First-principles data

When ScSn$_4$ (Cmcm) is calculated with r²SCAN, the volume is 25.4 Å³/atom.
We ran r²SCAN on SrCaO2 (R-3m) and found that its volume is 15.4 Å³/atom.